Q: What does LAK on r2SCAN geometries give for an O atom (bonded to 2 In and 1 Ga; 3.45 Å from the defect) at interstitial H (charge -1; as a hydroxyl; nearest metals In at 2.6 Å, Zn at 2.6 Å, Ga at 2.7 Å, In at 2.7 Å and In at 2.7 Å) in amorphous InGaZnO4 (remark: such values missed their lab check; a learned potential made the glass; metals trap two of the electrons, and in HSE06 such forms are almost never as stable as charge +1)?
A: The ¹⁷O quadrupolar coupling constant C_Q is 5.64 MHz.